Calculated properties

K3BS3 in R3m by r2SCAN -> magnetic moment 0.0 μB/atom
BiLiO2 in P1 by r2SCAN -> magnetic moment 0.0 μB/atom
α-KHF2 in I4/mcm by PBE -> magnetic moment 0.0 μB/atom
Ba6GeN3 in P6_3/m by r2SCAN -> magnetic moment 0.0 μB/atom
BeB4 in Cmc21 by PBE -> magnetic moment 0.0 μB/atom
Eu2K2OTe2 in I4/mmm by r2SCAN+rVV10 (remark: the magnetic order is undecided) -> magnetic moment 2.0 μB/atom
NaMn3O6 in P1 by PBE -> magnetic moment 0.5 μB/atom
TiMnSb in F-43m by r2SCAN -> magnetic moment 0.6 μB/atom
Pb4AgO4Cl in P4/n by PBE -> magnetic moment 0.0 μB/atom
Be2Pd2Y in I4/mmm by r2SCAN -> magnetic moment 0.0 μB/atom
Th3Pr5S6 in R-3m by r2SCAN+rVV10 (remark: 4f moments left out) -> magnetic moment 0.2 μB/atom
VO in R-3m by r2SCAN+U -> magnetic moment 0.0 μB/atom
Sn2InCsS6 in C2/m by PBE -> magnetic moment 0.0 μB/atom
GeSiH2 in P213 by r2SCAN -> magnetic moment 0.0 μB/atom
BeRu2Ti in Fm-3m by r2SCAN -> magnetic moment 0.0 μB/atom
RaPbF4 in P4/nmm by r2SCAN+rVV10 -> magnetic moment 0.0 μB/atom